{"compound": "SiO2 film on (11-20)-oriented 4H-SiC", "system": "C atom (bonded to 1 C at 1.56 Å and 3 Si at 1.92 to 1.95 Å; 1.7 Å from the defect's centre; 2.4 Å into the 4H-SiC from the interface) at a Si vacancy (charge +1; spin moment 1 μB; 3.8 Å into the 4H-SiC from the interface) in a stack", "method": "DFT-HSE06", "remark": "one small model of the interface; atoms move off their sites", "carbon partial atomic charge (IAO scheme, ground state) [e]": -0.78}